Computed values

ZrCuGa (F-43m) by vdW-DF-cx -> E_f -0.38 eV/atom
Sc6Ag4AlIn (I4/mmm) by GGA-PBEsol -> mean density of states in a window of roughly ±0.4 eV centred on EF 0.869 states/eV per atom, Hill shear modulus 37.13 GPa, Young's modulus (Voigt–Reuss–Hill average) 97.54 GPa, stiffness matrix element C11 150.1 GPa, stiffness matrix element C12 33.30 GPa, stiffness matrix element C13 76.76 GPa
InGeCrF6 (P3), +1.5% [11-20] uniaxial strain by rVV10 -> largest on-site spin moment 2.472 μ_B, elastic strain energy 0.451 meV atom⁻¹, uniaxial normal stress (compression negative) 0.586 GPa
TiSnS2Se2 (P-3m1) by rVV10 -> lowest Γ-point phonon frequency excluding acoustic modes (imaginary reported as negative) -64.13 cm^-1
InAlB2P4 (Pmm2), at 10 GPa by r2SCANh -> theoretical minimum direct energy gap 1.012 eV
Mg4SeTe3 (R3m), ε_biax = -2.4% in the (0001) plane by GGA-PBEsol -> elastic strain energy 7.554 meV atom⁻¹, average in-plane stress (tensile positive) -1.638 GPa
LaPt5Al2 (I4/mmm) by vdW-DF3-opt2 -> mean density of states in a window of roughly ±0.2 eV centred on EF 0.287 states/eV per atom
Ru4CuAl5 (P-6m2) by r2SCAN+SOC -> theoretical E_gap 0.00 eV
Ti2InN (R3m) by LAK (remark: doubtful: it includes the strain energy of another functional's geometry) -> E_f -1.06 eV/atom
BaCaZn2Al2 (P-3m1) by HSEsol (remark: without LO-TO splitting) -> top zone-centre optical mode 273 cm^-1
Ga3BP3Sb (Amm2) by HSE06 -> average volume per atom 19.8 Å³/atom
V3Cr2W7 (Immm) by SevenNet-0 (machine-learned potential) -> polycrystalline shear wave velocity 1.533 km s⁻¹, Debye temperature (elastic) 211.9 K
SiSSe (Cc) by r²SCAN -> ρ 3.147 g/cm3, average nearest-neighbor distance ⟨dNN⟩ 2.189 Å, a-axis length 8.092 Å, b-axis length 8.151 Å, c 5.915 Å, conventional unit-cell parameter β 131.2 ° [measured: SiSSe (phase not stated): density 2.63 g/cm³ (orthorhombic, shock-synthesised)]
CaRuPtSi2 (I-4m2) by MACE-MPA-0 (machine-learned potential) -> E_f -0.89 eV/atom
In2BiSe (R-3m) by HSE06 (remark: without LO-TO splitting) -> top zone-centre optical mode 113 cm^-1
La4SeS3F4 (Fmm2) by r2SCAN+D3(BJ) (remark: doubtful: it includes the strain energy of another functional's geometry) -> energy relative to the composition-weighted average of LaSF and LaSeF in their P-6m2 forms 4.816 meV atom⁻¹
BaLa2Ir (R3m) by r²SCAN -> mean density of states in a window of roughly ±0.2 eV centred on EF 0.945 states/eV per atom, average electron speed at the Fermi level 3.018 10⁵ m/s, Hill shear modulus 8.98 GPa, Young's modulus (Voigt–Reuss–Hill average) 23.70 GPa, stiffness matrix element C11 47.11 GPa, stiffness matrix element C12 23.33 GPa
Co4NiPtGa6 (I4/mmm) by GGA-PBEsol -> polycrystalline shear wave velocity 2.683 km s⁻¹, Debye temperature (elastic) 390.1 K
Sc2InYN4 (Cmmm) by PET-OMat-S (machine-learned potential) -> bulk elastic modulus 168 GPa
Ba2OsBiO6 (R-3), pressurized to 3 GPa by mBEEF (remark: not the ground state) -> magnetization M 0.30 μ_B/atom
Ba3Zn (P4/mmm) by r²SCAN -> average volume per atom 49.3 Å³/atom
alpha-TiAu, +0.8% [001] uniaxial strain by HISS -> lowest Γ-point phonon frequency excluding acoustic modes (imaginary reported as negative) 108.7 cm^-1
V6GeAs (Pm-3) by GGA-PBEsol -> polycrystalline Poisson's ratio ν (Hill average) 0.296, aggregate compressional wave velocity VP 6.800 km s⁻¹, polycrystalline shear wave velocity 3.663 km s⁻¹, Debye temperature (elastic) 519.3 K
NbWSSe3 (P3m1) by HSEsol -> theoretical E_gap 0.00 eV
Rb2Ag2SeTe (P-6m2), ε_biax = -2% in the (10-10) plane by HSE06 (remark: without LO-TO splitting) -> top zone-centre optical mode 160 cm^-1
GeSi9 (I-4) by PET-OMAD-S (machine-learned potential) -> E_f 0.00 eV/atom
Cs2Pd2PtSe4 (Fmmm), ε_biax = +1.5% in the (010) plane by HLE17 -> theoretical E_gap 1.22 eV
In3BN3P (P3m1), ε_biax = +2% in the (11-20) plane by optB88-vdW -> theoretical E_gap 0.00 eV
NbIrGa (P-62m) by r²SCAN -> average volume per atom 15.5 Å³/atom
As2Se3 (P-3m1), ε_biax = +1.6% in the (0001) plane by B1WC -> theoretical minimum direct energy gap 1.087 eV [measured: unstrained As2Se3 (phase not stated): smallest direct gap 2.0 eV (single crystal, 300 K, optical absorption)]
Ag2HgSnS3Se (Cm) by r²SCAN -> theoretical E_gap 0.19 eV
MnIrPtAu (Pmmm) by PET-OMat-S (machine-learned potential) (remark: not the ground state) -> Hill shear modulus 77.77 GPa, Young's modulus (Voigt–Reuss–Hill average) 203.8 GPa, polycrystalline Poisson's ratio ν (Hill average) 0.311, aggregate compressional wave velocity VP 4.039 km s⁻¹, polycrystalline shear wave velocity 2.117 km s⁻¹, Debye temperature (elastic) 284.0 K